DFT results

DFT (r2SCAN) run on MgLa2FeO6 in C2/m (remark: doubtful: the run may have ended in a false, metastable or unconverged electronic or spin state) finished: DOS within ~0.2 eV of E_F = 0.418 states/eV per atom, near-E_F spin polarization = -100 %
rVV10 run on Pt2PdSe6 in P-31m finished: DOS within ~0.2 eV of E_F = 0.283 states/eV per atom
DFT (PBEsol) run on Sc2Ni2Zn in Immm finished: DOS within ~0.2 eV of E_F = 0.640 states/eV per atom
vdW-DF2 run on Sc3S4 in C2/m finished: DOS within ~0.2 eV of E_F = 0.328 states/eV per atom
TPSS run on L10 TiIr, -0.8% [001] uniaxial strain finished: DOS within ~0.2 eV of E_F = 0.992 states/eV per atom, Fermi velocity averaged over the Fermi surface = 4.206 10⁵ m/s, stress along the uniaxial loading direction (positive for tension) = -1.877 GPa
hybrid DFT (HSE06) run on PbSe in Pm-3m (remark: doubtful) finished: DOS within ~0.2 eV of E_F = 0.212 states/eV per atom
TASK run on AgTeS2 in Pmn21, at 2 GPa finished: DOS within ~0.2 eV of E_F = 0.177 states/eV per atom
HSE12 run on UWN4 in P4/mmm, +1.5% biaxial strain in the (001) plane finished: DOS within ~0.2 eV of E_F = 0.091 states/eV per atom, E_strained − E_unstrained = 11.51 meV/atom, mean in-plane stress σ_∥ (positive = tensile) = 11.34 GPa
DFT (PBEsol) run on PdPt2NiGe2 in P3m1, pressure: 1.5 GPa finished: DOS within ~0.2 eV of E_F = 0.397 states/eV per atom
HSE12 run on TaNbRh6 in P4/mmm, -4.5% biaxial strain in the (001) plane finished: DOS within ~0.2 eV of E_F = 0.251 states/eV per atom
r2SCAN-L run on CoNiAl2 in Pmma, on the lattice of RhNiAl2 finished: DOS within ~0.2 eV of E_F = 0.640 states/eV per atom
HISS+SOC run on Ba2Pt3CuSn4 in P-4m2, under uniaxial strain of +4.5% in the [001] direction, other dimensions fixed finished: DOS within ~0.2 eV of E_F = 0.416 states/eV per atom
DFT (r2SCAN) run on MnFe2CoNi in Fmm2, under uniaxial strain of +2% in the [010] direction, other dimensions fixed finished: DOS within ~0.2 eV of E_F = 0.963 states/eV per atom, near-E_F spin polarization = -26.01 %, maximum atom-resolved spin moment = 2.752 μB
BEEF-vdW run on LiScHfCoCu2Al3 in Pm finished: DOS within ~0.2 eV of E_F = 0.645 states/eV per atom
DFT (r2SCAN) run on Pd5Au4 in C2/m finished: DOS within ~0.2 eV of E_F = 0.944 states/eV per atom
r2SCAN+D3(BJ) run on Nb7Mo in P4/mmm, -1.5% isotropic strain within the (110) plane finished: DOS within ~0.2 eV of E_F = 1.186 states/eV per atom, E_strained − E_unstrained = 4.308 meV/atom, mean in-plane stress σ_∥ (positive = tensile) = -2.694 GPa